formula & space group & case & functional & remark & result \\
\hline
TaGe & I4_1md & - & LDA & - & V/N 17.1 A^3/atom \\
LaKSe2 & P-3m1 & - & LMBJ & - & computed minimum direct band gap 2.896 eV \\
LiTeO3F & C2/m & - & r2SCAN+D3(BJ) & - & lowest Γ-point phonon frequency excluding acoustic modes (imaginary reported as negative) 52.89 cm⁻¹ \\
AlGaEu2 & R3m & - & r2SCAN+D3(BJ) & doubtful: it relaxed to a cell whose proportions differ from the given one's by over 8% & polycrystalline longitudinal sound velocity 3.135 km s⁻¹; transverse sound velocity v_t of the polycrystalline aggregate 1.912 km s⁻¹; Debye characteristic temperature from elastic data 204.1 K \\
Cs2POF5 & I4mm & - & r2SCAN & doubtful: two programs disagree under PBEsol & density ρ 3.842 g/cc; cell length a 6.126 Å; lattice constant c 9.393 Å \\
B2 FeSi & - & -2% equibiaxial strain in (110) & r2SCAN & - & V/N 9.9 A^3/atom \\
GaIrMg & I4mm & +2% equibiaxial strain in (001) & BLYP & - & electronic DOS in a window of about ±0.2 eV centered on the Fermi energy 0.541 states/eV per atom; ⟨v_F⟩ 3.676 10⁵ m/s; strain-induced change in total energy 5.376 meV per atom; mean biaxial stress (tension positive) 2.277 GPa \\
Cs2P2SO5 & Imm2 & +2% equibiaxial strain in (001) & r2SCAN & - & cell length a 6.933 Å; lattice parameter b 8.717 Å; density ρ 2.992 g/cc; mean distance to the closest neighbouring atom 1.946 Å; shortest center-to-vertex distance in the S coordination polyhedron 2.140 Å; first-shell S bond distance (max.) 2.140 Å \\
CuAgTi2 & P4mm & - & BEEF-vdW & - & electronic DOS in a window of about ±0.4 eV centered on the Fermi energy 0.681 states/eV per atom \\
SnY4Ge3 & Cm & - & HSE06 & - & electronic DOS in a window of about ±0.4 eV centered on the Fermi energy 0.408 states/eV per atom; ω_max(Γ) of the simulation cell 213.7 cm⁻¹; mixing enthalpy with respect to Cmcm YSn and Cmcm YGe 28.30 meV per atom \\
ZnCdGeO4 & Imma & keeping the CdZnSnO4 lattice & revM11 & - & computed band gap 7.35 eV \\
Al5N2PAs2 & R3m & at a pressure of 4 GPa & MS2 & - & computed band gap 0.00 eV \\